transition-state theory on optB88-vdW//r²SCAN+rVV10 predicts that the reaction O-[C5H10F3Si]* + MoO2Cl2 → O-MoOCl2(O[C5H10F3Si])* at a full inhibitor layer of (dimethylamino)dimethyl(3,3,3-trifluoropropyl)silane (bound by SiMe2(C2H4CF3)(NMe2) + H* → SiC5H10F3* + C2H7N; 2.1 per nm²) on OH-terminated amorphous SiO$_2$ (4.1 OH nm⁻²) (surface cell area 1.45 nm², p = 10 Pa) (remark: not checked against measurements; an unconfirmed saddle; one patch of a glass that a learned potential made; the slab has a lower form; with estimated vibrations) has a log10 of the rate constant of the reaction from the adsorbed state in s⁻¹ (400 °C) of -2.5. transition-state theory on optB88-vdW//r²SCAN+rVV10 gives the reaction O-[C6H11]* + HfCl4 → O-HfCl3* + [C6H11]Cl* at a full inhibitor layer of 3-hexyne (bound by hexyne + H* → C6H11*; 2.8 per nm²), less one molecule per cell, on native cobalt oxide, modelled as wurtzite CoO(0001) with 5.7 bridging OH/nm² (surface cell area 1.40 nm², p = 10 Pa) (remark: not checked against measurements; an unconfirmed saddle; this method nearly closes the oxide's gap; with estimated vibrations) a log10 of the rate constant of the reaction from the adsorbed state in s⁻¹ (250 °C) of -14.3. transition-state theory on optB88-vdW//r²SCAN+rVV10 predicts that the reaction Hf(NMe2)4 → Hf(NMe2)3* + NMe2* (Hf(NMe2)4 = tetrakis(dimethylamido)hafnium) at a full inhibitor layer of (dimethylamino)dimethyl(3,3,3-trifluoropropyl)silane (bound by SiMe2(C2H4CF3)(NMe2) → SiC6H13NF3* + CH3*; 1.3 per nm²) on bare W(110) (1.48 nm² cell, gas at 10 Pa) (remark: not checked against measurements; an unconfirmed saddle; the inhibitors move aside, over an unknown barrier; with estimated vibrations) has a log10 of the rate constant of the reaction from the adsorbed state in s⁻¹ (250 °C) of -2.0. transition-state theory on optB88-vdW//r²SCAN+rVV10 predicts that the reaction RuCp2 → Ru(C5H5)* + C5H5* (RuCp2 = bis(cyclopentadienyl)ruthenium) on clean Co(0001) (surface cell area 0.84 nm², p = 10 Pa) (remark: r2SCAN+rVV10 missed its lab check on sticking probabilities; a higher saddle may lie on the way; crowded by its periodic images; the adsorbed molecule has a nearly broken bond) has a log10 of the rate constant of the reaction from the adsorbed state in s⁻¹ (250 °C) of 4.5. transition-state theory on optB88-vdW//r²SCAN+rVV10 gives the reaction HfCl4 → HfCl3* + Cl* at a full inhibitor layer of butyl(dimethylamino)dimethylsilane (bound by SiMe2(nBu)(NMe2) + H* → SiC6H15* + C2H7N; 2.5 per nm²), less one molecule per cell, on amorphous HfO2 with 6.7 OH per nm² (1.19 nm² cell, gas at 10 Pa) (remark: not checked against measurements; an unconfirmed saddle; one patch of a glass that a learned potential made; with estimated vibrations) a log10 of the rate constant of the reaction from the adsorbed state in s⁻¹ (250 °C) of -2.5. transition-state theory on rev-vdW-DF2//r²SCAN+rVV10 gives the reaction Si2Cl6 → Si2Cl5* + Cl* at a full inhibitor layer of aniline (bound by aniline → C6H6N* + ½ H2; 5.4 per nm²) on clean Cu(111) (surface cell area 1.48 nm², p = 10 Pa) (remark: not checked against measurements; a surface atom is drawn up, over an unknown barrier; from a constrained structure, not a true saddle; its electronic state is in doubt; with estimated vibrations) a log10 of the rate constant of the reaction from the adsorbed state in s⁻¹ (400 °C) of -16.3. transition-state theory on rev-vdW-DF2//r²SCAN+rVV10 gives the reaction Ru(tmm)(CO)3 → Ru(tmm)(CO)2* + CO* (Ru(tmm)(CO)3 = tricarbonyl(trimethylenemethane)ruthenium) at a full inhibitor layer of benzoic acid (bound by PhCOOH → C7H5O2* + ½ H2; 1.9 per nm²) on clean Ru(0001) (surface cell area 1.57 nm², p = 10 Pa) (remark: not checked against measurements; from a constrained structure, not a true saddle; the inhibitors move aside, over an unknown barrier; the top is only an upper limit; the top may be a constrained point on the way into the layer; with estimated vibrations) a log10 of the rate constant of the reaction from the adsorbed state in s⁻¹ (250 °C) of -5.1, a log10 of the reverse rate constant in s⁻¹ (250 °C) of -6.3 and a log10 of the reaction probability per collision (250 °C) of -18.6. transition-state theory on optB88-vdW//r²SCAN+rVV10 predicts that the reaction [C6H5O3P]H* + MoCl5 → [C6H5O3P]MoCl4* + HCl at a full inhibitor layer of phenylphosphonic acid (bound by PhPO3H2 → PC6H6O3* + ½ H2; 4.5 per nm²) on TiN (100), bare (surface cell area 1.78 nm², p = 10 Pa) (remark: not checked against measurements; each molecule is taken to wait as the bound ion; from a constrained structure, not a true saddle; the adsorbed precursor is ionized, so this holds only at about one per cell; with estimated vibrations) has a log10 of the rate constant of the reaction from the adsorbed state in s⁻¹ (400 °C) of -15.5. transition-state theory on optB88-vdW//r²SCAN+rVV10 gives the reaction Mo(CO)6 → Mo(CO)5* + CO* at a full inhibitor layer of diethyl sulfide (bound by Et2S → C2H5S* + C2H5*; 2.6 per nm²) on clean Mo(110) (surface cell area 1.54 nm², p = 10 Pa) (remark: not checked against measurements; from a constrained structure, not a true saddle; other bonds change too; the inhibitors move aside, over an unknown barrier; the top may be a constrained point on the way into the layer; with estimated vibrations) a log10 of the rate constant of the reaction from the adsorbed state in s⁻¹ (250 °C) of -3.6. transition-state theory on rev-vdW-DF2//r²SCAN+rVV10 predicts that the reaction [C6H5O3P]H* + MoCl5 → [C6H5O3P]MoCl4* + HCl at a full inhibitor layer of phenylphosphonic acid (bound by PhPO3H2 + OH* → PC6H6O3* + H2O; 3.6 per nm²), less one molecule per cell, on OH-terminated amorphous Al$_2$O$_3$ (7.2 OH nm⁻²) (surface cell area 1.11 nm², p = 10 Pa) (remark: not checked against measurements; an unconfirmed saddle; one patch of a glass that a learned potential made; the reference layer relaxed to a lower form; the slab has a lower form; with estimated vibrations) has a log10 of the rate constant of the reaction from the adsorbed state in s⁻¹ (400 °C) of -0.7.